First-principles data

compound & space group & case & functional & remark & calculated bandgap [eV] \\
\hline
SnGe$_{12}$Si$_{3}$ & P3m1 & +3% equibiaxial strain in (0001) & HISS & - & 0.26 \\
Mo$_{2}$Ni & I4/mcm & - & hybrid DFT (HSE06) & - & 0.00 \\
TlGeSbCl$_{6}$ & P312 & in the TlGeSbBr$_{6}$ lattice & DD-r²SCANH & - & 4.51 \\
HfZr$_{3}$Cu$_{2}$ & P4mm & in the HfZr$_{3}$Au$_{2}$ lattice & HISS & - & 0.00 \\
HfMo2O8 & P-3m1 & -3.6% biaxial strain in the (0001) plane, other dimensions held & DD-RSH-CAM & - & 6.40 \\
Zn2SSe & P-4m2 & at 4.5 GPa & DFT (r2SCAN) & - & 2.43 \\
Lu$_{4}$CS$_{2}$ & Cmmm & - & r²SCAN+SOC & - & 0.00 \\
Sr$_{2}$RuHgO$_{6}$ & C2/m & in the Sr$_{2}$RuZnO$_{6}$ lattice & hybrid DFT (HSE06) & doubtful & 0.35 \\